{"compound": "shorted MIM capacitor with a wurtzite AlN(0001) dielectric and Pt(111) electrodes", "system": "8 cation planes thick, fcc Pt strained to fit the film, abrupt single-domain model, with 1 N added for each outermost cation at its top interface, polarized away from the top interface", "method": "r2SCAN+rVV10", "remark": "not checked against measurements; an electrode reconstructed", "out-of-plane polarization ratio P_mid-film/P_bulk [%]": 99}
{"compound": "In-O bond breaking by HF(aq) plus H₃O⁺(aq) in In₂O₃ modeled as an In(OH)F(H₂O)-OIn(OH)₂(H₂O) cluster", "system": "pathway with the new ligand coordinating to the metal first, 3 additional explicit waters, preformed etchant complex at 1 mol/L", "method": "PBE0-D3(BJ)/SMD//B3LYP-D4", "remark": "this method missed its lab check; a structure keeps a stray imaginary mode; the metal has fewer neighbors than in many solids, so may react far more easily than its film; the metal may hold too few waters; ωB97M-V's barriers on metals are below measured ones; forms with a further bridge, which can be much lower, were left out", "activation free energy at 25 °C (largest rise from the reactants or any earlier minimum) [kJ mol⁻¹]": 53.9, "log10(k_Eyring/s⁻¹) per bond at 25 °C with 1 mol/L pre-associated etchant": 3.3}
{"compound": "clean (101) face of TiO₂ in the anatase structure", "system": "surface Ti atom (bonded to 5 O, and to Cl of the adsorbate; 0.8 Å below the adsorbate-free surface's top heavy atom; one of 2 alike) beside intact adsorbed SiHCl3, 0.86 nm⁻² coverage", "method": "PBEsol ΔSCF on r2SCAN+rVV10 geometries", "remark": "its lab check passed, but had no case like this; its calibration, in a metal, may not carry over; at best metastable, as a reacted form is lower; less sure for a transition metal in a compound", "binding energy E_b of the titanium 2p3/2 level with respect to the vacuum level of the surface without adsorbates (calibrated to one measured line) [eV]": 462.87}
{"compound": "MFM capacitor at V = 0 (film: Pca21 Hf₀.₅Zr₀.₅O₂ (001), both electrodes: RuO₂ (100) with O termination)", "system": "8 cation planes thick, ordered alloy, rutile RuO2 strained to fit the film, abrupt single-domain model, polarization counted from cubic fluorite, with 1 O added for each outermost cation at its top interface, polarized toward the top interface, at the interface that the polarization points away from", "method": "r2SCAN+rVV10", "remark": "not checked against measurements", "areal density of contacts between hafnium in the film and oxygen in the electrode [per nm²]": 5.0, "d_min(Hf_film–O_electrode) [Å]": 2.20, "⟨d⟩ of Hf(film)–O(electrode) contacts [Å]": 2.24, "areal density of contacts between zirconium in the film and ruthenium in the electrode [per nm²]": 7.6, "d_min(Zr_film–Ru_electrode) [Å]": 2.97, "⟨d⟩ of Zr(film)–Ru(electrode) contacts [Å]": 3.47}
{"compound": "zinc-blende ZnSe", "space_group": "F4̄3m", "system": "Ir replacing Zn (Ir_Zn)", "method": "HSE06 hybrid DFT", "remark": "a charge may not be stable", "maximum stable charge state [e]": 2}
{"compound": "the reaction N2* → 2 N* on Rh(211) precovered with 9.4 NH per nm²", "system": "1.07 nm² cell", "method": "r2SCAN+rVV10//rev-vdW-DF2", "remark": "not checked against measurements; the layer rearranges into a higher form than its reference, and a lower one may exist; the slab's lower magnetic state isn't used", "reaction energy at infinite separation of the adsorbed species [eV]": 1.76}
{"compound": "diamond cubic Si", "system": "S–Se complex (S_Si–Se_Si), lowest-energy structure taken separately for each charge", "method": "DD-r2SCAN", "algebraically smallest eigenvalue of P_ij, the elastic dipole tensor, in the +1 charge state with E_F at the valence-band edge (positive if the crystal expands) [eV]": -0.8, "median eigenvalue of P_ij for q = +1 and E_F = E_v (positive = lattice expansion) [eV]": -0.8, "maximum eigenvalue of the elastic dipole tensor P_ij for q = +1 and E_F = E_VBM (positive = expansive) [eV]": 10.9}
{"compound": "chlorine substituting for oxygen in amorphous indium gallium oxide with In:Ga = 1:1", "system": "site average", "method": "HISS", "remark": "a learned potential made the glass; not checked against measurements; the sites that gave a value needn't be typical", "Fermi level, counted upwards from the conduction band minimum, at which the ion takes two electrons and parts into a neutral O vacancy and a distant ion (charge +1) [eV]": 0.42}
{"compound": "HfO2", "space_group": "Pca21", "system": "Sc on Hf's site next to Si on Hf's site, in its lowest form at each charge", "method": "HSE06 hybrid DFT", "remark": "not checked against measurements", "trap level E_t − E_v (−1/−2) [eV]": 5.02, "pressure dependence of the (-1/-2) level above E_V, d(E_T − E_V)/dP [meV/GPa]": 38, "pressure derivative of the (-1/-2) level depth below the conduction-band minimum [meV/GPa]": -30}
{"compound": "single Y adatom on the diamond(111)–H surface at full termination, one H per top C site", "method": "transition-state theory on PBEsol", "remark": "the same calculation in r2SCAN+rVV10 missed its lab check on barriers; the prefactor is assumed, and may be tenfold off; only a scale, as the barrier is under 3 kT", "site-to-site jump frequency per path along the easiest direction at 25 °C [s⁻¹]": 5.7e+12, "site-to-site jump frequency per path along the easiest direction at 100 °C [s⁻¹]": 7.3e+12, "site-to-site jump frequency per path along the easiest direction at 250 °C [s⁻¹]": 1e+13, "site-to-site jump frequency per path along the easiest direction at 400 °C [s⁻¹]": 1.4e+13}
{"compound": "bare monoclinic ZrO2(-111)", "system": "band of the symmetric C-H stretch of CH3 bonded to N (one mode per cell) at the reacting site after the step SiMe3(NMe2) → SiMe3* + NMe2*, 1.3 nm² cell", "method": "DFT (PBEsol)", "remark": "such values missed their lab check in r2SCAN+rVV10; the product may have lower forms", "harmonic frequency [cm⁻¹]": 2885}
{"compound": "Si₀.₅Ge₀.₅(100) 2×1 with a single H bonded to each dimer atom", "system": "etch step Cl2(g) → Cl (on a further Ge) + Cl (on a further Si), with the surface's Si-Ge parted (the first reaction of Cl2 near the Si-Ge dimer bond of (*Ge)2(*GeH)SiH), near the site: one Ge atom starts bonded to H at 1.54, Si at 2.40, Si at 2.41, Si at 2.44 Å, 1.22 nm² cell", "method": "HSE06-D3(BJ)//r2SCAN+rVV10", "remark": "r2SCAN+rVV10 missed its lab check on barriers; another bond may react more easily; one random arrangement of the alloy", "activation barrier relative to the adsorbed state [eV]": 0.47, "E_TS − E_separated reactants [eV]": 0.23, "reverse activation energy [eV]": 3.50, "overall energy barrier (largest energy rise from any state to any later state) [eV]": 0.47}
{"compound": "Ga_Al near the Al₂O₃/cation-terminated In₀.₅Ga₀.₅As(001) interface", "system": "6.0 Å into the amorphous Al2O3 from interface 2, the lower cation-terminated (001) face of In0.5Ga0.5As against Al2O3, at a site bonded to 5 O, Fermi level at the VBM of In0.5Ga0.5As, against α-Ga and fcc Al", "method": "r2SCAN meta-GGA", "remark": "one site in one model; not checked against measurements", "ΔH_f (q = 0) [eV]": 2.99}
{"compound": "scission of the Si-N bond of Si(NH₂)₃-NH₂ (a Si3N4 model cluster) by OH⁻ in aqueous solution", "system": "no extra explicit waters, [etchant] = 1 mol/L, by an associative mechanism", "method": "ωB97M-V/SMD//B3LYP-D4", "remark": "this method missed its lab check; with so few waters the separated reactants lie too high, so the etchant seems too reactive", "electronic energy of the pre-reaction complex with respect to the separated reactants [kJ mol⁻¹]": -8.8, "electronic energy of the first transition state (Si-O bond formation) relative to the separated reactants [kJ mol⁻¹]": 19.4, "ΔE_elec of the intermediate (adduct) vs. separated reactants [kJ mol⁻¹]": -17.1, "electronic energy of TS2 (Si-N bond cleavage and H transfer) relative to the separated reactants [kJ mol⁻¹]": 43.9, "electronic energy of the post-reaction complex with respect to the separated reactants [kJ mol⁻¹]": -77.8}
{"compound": "bare Ir(111)", "system": "ordered monolayer of the amine C6H7N (R-NH2 → RNH2*, R = phenyl), 5.24 molecules per nm², 2 per cell", "method": "rev-vdW-DF2", "remark": "not checked against measurements; a thicker slab probably binds a little more strongly; not every molecule is bonded to the surface", "average reaction energy per adsorbate (uncoated surface and gas as reference, negative = favourable) [eV]": -1.00, "ΔE_rxn per unit area (vs uncoated surface + gas, negative if exothermic) [eV/nm²]": -5.3}
{"compound": "Ga-Zn-O in the amorphous phase (Ga:Zn at. ratio 1:2)", "system": "O atom (neighbours Ga at 1.80 Å (which has 4 O), Zn at 1.90 Å (4 O), Zn at 1.98 Å (4 O); 3.23 Å from the defect) at an O vacancy holding one H (charge +1; as H on metal; the missing O was bonded to 2 Ga and 1 Zn; nearest metals Ga at 2.1 Å, Zn at 2.3 Å, Ga at 2.4 Å, Ga at 3.0 Å and Zn at 3.2 Å)", "method": "HSE06 ΔSCF on r2SCAN geometries", "remark": "not checked against measurements; a learned potential made the glass; includes a lasting rearrangement of the glass; without the cell's charged background, about 0.2 eV higher per unit of positive charge", "O 1s binding energy relative to the average for oxygen in the defect-free film [eV]": -0.65}